DFT results

When TaS2 (Fmm2) (on the lattice of CrS2) is calculated with EV93, the density of states within about 0.2 eV of the Fermi level is 0.789 states/eV per atom and the mean Fermi velocity is 2.728 10⁵ m/s.

We ran DFT (LDA) on fcc Rn and found that its hole mass (harmonic mean over directions) is 1.473 m_e.

When Al8N2AsP3Sb2 (C2) is calculated with SevenNet-0 (machine-learned potential), the lowest optical phonon at the zone centre (negative if imaginary) is 69.87 cm⁻¹.

We ran r²SCAN-L on TiFePd2 (I4/mmm) and found that its density of states within about 0.2 eV of the Fermi level is 0.670 states/eV per atom, its mean Fermi velocity is 3.761 10⁵ m/s, its spin polarisation near the Fermi level is -39.32 % and its largest spin moment on one atom is 2.769 μB.

When Ca3La6BC2Ga3 (C2/m) is calculated with DFT-PBEsol, the formation energy is -0.1 eV/atom.

We ran SevenNet-0 (machine-learned potential) on CuGeF6 (P-31c) and found that its volume is 12 Å³/atom.

When CsSr2BiO5 (Immm) (on the lattice of RbSr2BiO5) is calculated with LAK, the theoretical smallest direct gap is 1.790 eV.

We ran DFT-r2SCAN on Nb2Ni2GeSi (Pmc21) and found that its volume is 14 Å³/atom.

When BAl4P4As (R3m) is calculated with DFT-r2SCAN, the volume is 19 Å³/atom.

We ran PBEsol+DMFT on LaMnSi2 (Cmcm) and found that its theoretical band gap is 0.0 eV.

When Cu4CrTe3Se (Cm) is calculated with PBEsol+DMFT, the largest lasting moment of a d shell in the paramagnet is 3.274 μB and the largest instantaneous moment of a d shell is 3.622 μB.

When Ni7SnAl4 (P-3m1) is calculated with PBEsol+DMFT, the largest lasting moment of a d shell in the paramagnet is 0.068 μB, the largest instantaneous moment of a d shell is 0.978 μB and the mass enhancement of the quasiparticles is 1.289.

We ran HSE03 on Ta3Ni (Pm-3n) and found that its volume is 16 Å³/atom.

We ran DFT-r2SCAN on Mn2Co21B6 (Fm-3m) and found that its density of states within about 0.4 eV of the Fermi level is 0.925 states/eV per atom, its spin polarisation near the Fermi level is -54.40 % and its largest spin moment on one atom is 3.546 μB.

We ran SG4 on Ge4SiC (P3m1) ((0001) plane strained biaxially by -1%) and found that its density of states within about 0.2 eV of the Fermi level is 0.211 states/eV per atom, its energy relative to the unstrained cell is 2.119 meV/atom and its mean in-plane stress, positive in tension is -1.648 GPa.

We ran DFT-r2SCAN on CdMnSe2 (Cm) ((001) plane strained biaxially by +1.6%) and found that its mean electron effective mass is 0.17 m_e.

We ran DFT-r2SCAN on ordered KInS1.5Te0.5 (C2) ((010) plane strained biaxially by +1%) and found that its volume is 32 Å³/atom.

We ran MACE-MPA-0 (machine-learned potential) on MgCuHfO4 (Imma) (remark: without LO-TO splitting) and found that its highest zone-center phonon frequency is 624 cm-1.

We ran DFT-r2SCAN on AlMnPd6 (P4/mmm) and found that its density of states within about 0.2 eV of the Fermi level is 0.785 states/eV per atom, its spin polarisation near the Fermi level is -11.44 %, its shear modulus (Hill average) is 41.18 GPa, its Young's modulus (Hill average) is 114.3 GPa, its elastic constant C11 is 257.6 GPa and its elastic constant C12 is 96.53 GPa.

We ran DFT-PBEsol on V3GaC (Cmcm) (at 1.5 GPa) and found that its volume is 12 Å³/atom.

We ran rVV10 on octafluoronaphthalene (C10F8) and found that its theoretical smallest direct gap is 2.913 eV.

When Ga7P5As2 (I-4m2) is calculated with MACE-MPA-0+D3(BJ) (machine-learned potential), the lowest optical phonon at the zone centre (negative if imaginary) is 53.14 cm⁻¹.

When CoVO4 (Cmmm) is calculated with DFT-r2SCAN, the volume is 9 Å³/atom.

When Mn3Ge (I4/mmm) is measured, a = 3.816 Å (D0_22, composition Mn3.4Ge, fct subcell). When Mn3Ge (I4/mmm) is calculated with DFT-PBEsol, the lattice constant a is 3.673 Å, the lattice constant c is 6.977 Å, the density is 8.376 g/cm³ and the mean distance to the nearest neighbour is 2.533 Å.